We ran r2SCAN meta-GGA on WSi2 [#139] (C11b structure, uniaxial tension along [100], all other stress components relaxed) (remark: past the first instability in r2SCAN) and found that its distance between the Si-Si neighbours that the load stretches most (at 15% tensile strain) is 2.754 Å, its distance between the Si-Si neighbours that the load stretches most (at 15.7% tensile strain) is 2.760 Å, its distance between the Si-Si neighbours that the load stretches most (at 16.2% tensile strain) is 2.765 Å, its distance between the Si-Si neighbours that the load stretches most (at 16.9% tensile strain) is 2.769 Å and its distance between the Si-Si neighbours that the load stretches most (at 17.5% tensile strain) is 2.773 Å.
We ran r2SCAN meta-GGA on an ordered alloy with Sb on 1 of 16 Si sites in Si [#227] (electrically neutral F-43m cell of Si15Sb, tensile test along [111], fully relaxed apart from the imposed strain) and found that its distance between the Si-Si neighbours that the load stretches most (at 12.5% tensile strain) is 2.640 Å, its distance between the Si-Si neighbours that the load stretches most (at 15% tensile strain) is 2.745 Å, its distance between the Si-Si neighbours that the load stretches most (at 16.2% tensile strain) is 2.808 Å, its distance between the Si-Si neighbours that the load stretches most (at 17.5% tensile strain) is 2.886 Å and its distance between the Si-Si neighbours that the load stretches most (at 20% tensile strain) is 3.046 Å.
We ran r2SCAN meta-GGA on CoSi2 [#225] (CaF2 prototype, biaxial strain εxx = εyy > 0 with σzz = 0, z normal to (111)) (remark: past the first instability in r2SCAN) and found that its distance between the Si-Si neighbours that the load stretches most (at 18% biaxial strain) is 3.088 Å, its distance between the Si-Si neighbours that the load stretches most (at 20% biaxial strain) is 3.131 Å, its distance between the Si-Si neighbours that the load stretches most (at 22% biaxial strain) is 3.179 Å and its distance between the Si-Si neighbours that the load stretches most (at 24% biaxial strain) is 3.224 Å.